Computed values

Calculations on RhBiBa$_{2}$O$_{6}$ [Fm$\bar{3}$m] with r²SCAN yield an average atomic basin volume of barium from Bader analysis of 23.1 Å³, an average atomic basin volume of bismuth from Bader analysis of 15.1 Å³, an average atomic basin volume of rhodium from Bader analysis of 10.2 Å³ and an average atomic basin volume of oxygen from Bader analysis of 13.2 Å³.
With r²SCAN, we obtain for IrNi$_{4}$Ti$_{5}$ [P4/mmm] an average atomic basin volume of titanium from Bader analysis of 10.0 Å³, an average atomic basin volume of nickel from Bader analysis of 16.7 Å³ and an average atomic basin volume of iridium from Bader analysis of 20.7 Å³.
Calculations on SnTi$_{2}$ScN [P4/mmm] with r²SCAN yield an average atomic basin volume of scandium from Bader analysis of 10.8 Å³, an average atomic basin volume of titanium from Bader analysis of 12.0 Å³, an average atomic basin volume of tin from Bader analysis of 31.1 Å³ and an average atomic basin volume of nitrogen from Bader analysis of 12.8 Å³.
With r²SCAN, we obtain for Co$_{2}$MoTa$_{3}$ [Fmm2] an average atomic basin volume of tantalum from Bader analysis of 15.3 Å³, an average atomic basin volume of molybdenum from Bader analysis of 16.7 Å³ and an average atomic basin volume of cobalt from Bader analysis of 13.6 Å³.
Calculations on BiPdNb [I4/mmm] with r²SCAN yield an average atomic basin volume of niobium from Bader analysis of 15.7 Å³, an average atomic basin volume of palladium from Bader analysis of 19.8 Å³ and an average atomic basin volume of bismuth from Bader analysis of 25.6 Å³.
With r²SCAN, we obtain for Ir$_{2}$Rh$_{5}$Fe [I4/mmm] an average atomic basin volume of iron from Bader analysis of 10.1 Å³, an average atomic basin volume of rhodium from Bader analysis of 14.1 Å³ and an average atomic basin volume of iridium from Bader analysis of 14.7 Å³.
With r²SCAN+rVV10, we obtain for NpPdI$_{6}$ [C2/m] an average atomic basin volume of palladium from Bader analysis of 19.9 Å³, an average atomic basin volume of neptunium from Bader analysis of 21.5 Å³ and an average atomic basin volume of iodine from Bader analysis of 45.1 Å³.
Calculations on Pd$_{2}$FeF$_{8}$ [C2/m] with r²SCAN+U yield an average atomic basin volume of iron from Bader analysis of 7.3 Å³, an average atomic basin volume of palladium from Bader analysis of 13.8 Å³ and an average atomic basin volume of fluorine from Bader analysis of 13.2 Å³.
Calculations on α-RbN3 [I4/mcm] with r²SCAN yield an average atomic basin volume of rubidium from Bader analysis of 26.5 Å³ and an average atomic basin volume of nitrogen from Bader analysis of 16.0 Å³.
Calculations on TaCuSe$_{3}$ [Pnma] with r²SCAN yield an average atomic basin volume of copper from Bader analysis of 13.8 Å³, an average atomic basin volume of tantalum from Bader analysis of 13.4 Å³ and an average atomic basin volume of selenium from Bader analysis of 28.4 Å³.
Calculations on SnNi$_{2}$Sb [P$\bar{6}$m2] with r²SCAN yield an average atomic basin volume of nickel from Bader analysis of 13.4 Å³, an average atomic basin volume of tin from Bader analysis of 19.5 Å³ and an average atomic basin volume of antimony from Bader analysis of 21.7 Å³.
Calculations on C13H17NOS [P-1] with r²SCAN+rVV10 yield an average atomic basin volume of carbon from Bader analysis of 9.5 Å³, an average atomic basin volume of hydrogen from Bader analysis of 6.5 Å³, an average atomic basin volume of oxygen from Bader analysis of 13.3 Å³, an average atomic basin volume of nitrogen from Bader analysis of 10.6 Å³ and an average atomic basin volume of sulfur from Bader analysis of 31.5 Å³.
With r²SCAN, we obtain for RhFe$_{4}$Hf [F$\bar{4}$3m] an average atomic basin volume of hafnium from Bader analysis of 13.0 Å³, an average atomic basin volume of iron from Bader analysis of 12.4 Å³ and an average atomic basin volume of rhodium from Bader analysis of 18.6 Å³.
Calculations on CrAu14Al [Amm2] with r²SCAN yield an average atomic basin volume of chromium from Bader analysis of 11.2 Å³, an average atomic basin volume of gold from Bader analysis of 18.6 Å³ and an average atomic basin volume of aluminum from Bader analysis of 6.4 Å³.
Calculations on AgY$_{5}$S$_{4}$ [C2/m] with r²SCAN yield an average atomic basin volume of silver from Bader analysis of 33.3 Å³, an average atomic basin volume of yttrium from Bader analysis of 15.6 Å³ and an average atomic basin volume of sulfur from Bader analysis of 27.4 Å³.
With r²SCAN, we obtain for Cu$_{7}$Pd$_{5}$ [C2/m] an average atomic basin volume of palladium from Bader analysis of 15.4 Å³ and an average atomic basin volume of copper from Bader analysis of 11.3 Å³.